First-principles data

Q: What does r²SCAN give for an H atom (of a hydroxyl; nearest O at 0.969 and 2.49 Å; its O has Ga at 1.87 Å (which has 4 O), Zn at 2.01 Å (4 O)) at interstitial H (charge -1; as a hydroxyl; nearest metals Ga at 2.4 Å, Zn at 2.5 Å, Zn at 2.9 Å, Zn at 2.9 Å and Ga at 3.1 Å) in a-InGaZnO4 obtained at a quenching rate of 3 K ps⁻¹ (remark: such values missed their lab check, which had only other elements; a learned potential made the glass; metals trap two of the electrons, and in HSE06 such forms are almost never as stable as charge +1)?
A: The ²H quadrupole coupling constant C_Q is 0.291 MHz and the EFG asymmetry parameter η is 0.06.